Computed values

HISS run on monoclinic HfO2 (P21/c), N on O's site, on the O site with 3 Hf neighbours at a mean 2.08 Å, net spin 1 μB at charge +6 and 0 μB at charge +5, in a metastable form at charge +5 (remark: it has rearranged away from the named sites; an unsure charge correction; such values missed their lab check) finished: emission linewidth at 0 K for electron capture by the +6 charge state = 0.62 eV